[r2SCAN meta-GGA] Sr4CaTa3O12 in Im-3m: electrons per atom (filled shells, Ta 5d) = 2.5, band centre from the Fermi level (filled shells, Ta 5d) = -7.31 eV, electrons per atom (filled shells, O 2p) = 5.1, band centre from the Fermi level (filled shells, O 2p) = -6.08 eV